| Compound | Space group | System | observed | Functional | Remark | Result |
|---|---|---|---|---|---|---|
| ordered Ge0.5Si0.5O2 | #150 | P321 order with 25% unlike pairs | - | DFT (PBEsol) | - | configurational energy (P63 ordering taken as zero) -8.352 meV per atom |
| Tl2CdSnTe4 | #121 | +1.5% uniaxial strain along [110], other dimensions held | - | PBE0@PBE | - | computed band gap 1.64 eV |
| ordered Ti0.5Hf0.5O2 | #65 | - | - | GLLB-SC | - | conduction-band effective mass 1.21 m₀ |
| NaFeAs | #129 | - | - | DFT-LDA | doubtful | electronic density of states near the Fermi level (within about 0.2 eV) 0.507 states/eV per atom |
| ordered Sn0.25Ge0.75Se0.5S0.5 | #6 | - | - | DFT (PBEsol) | - | harmonic mean of the directional hole effective masses 0.390 m₀ |
| ordered Sn0.5Ge0.25Si0.25O2 | #65 | - | - | DFT (PBE) | - | lattice parameter a 6.427 Å; length of lattice vector b 6.566 Å; c-axis length 6.070 Å; crystallographic density Dx 6.043 g cm⁻³; nearest-neighbor distance averaged over all atoms 1.882 Å |
| WZ InP | - | -1% biaxial strain in the (0001) plane | - | Vashishta (force field) | - | softest optical mode frequency at q = 0 (negative if unstable) 76.73 cm-1 |
| Zr2TiC3 | #164 | - | - | DFT (PBE) | - | volume per atom 12.1 Å³ per atom |
| ordered AlP0.5As0.5 | #160 | -1.2% biaxial strain in the (11-20) plane | - | GW (G₀W₀@PBE) | - | computed minimum vertical band gap 2.896 eV |
| VOCl | - | 2D form, +1% biaxial strain in its plane | - | DFT (r2SCAN) | - | nearest-neighbor distance averaged over all atoms 2.112 Å; z_max − z_min of the atomic positions 5.180 Å; shortest bond length from V to its first coordination sphere 1.978 Å; largest V–ligand distance in the first coordination shell 2.381 Å |
| beta-SiC | - | +1.5% biaxial strain in the (111) plane | unstrained SiC (3C, F-43m): band gap = 2.2 eV (298 K) | GW (G₀W₀@PBE) | - | computed band gap 2.13 eV |
| ZrTi2N3 | #164 | at 7.5 GPa | - | DFT (PBEsol) | - | volume per atom 9.9 Å³ per atom |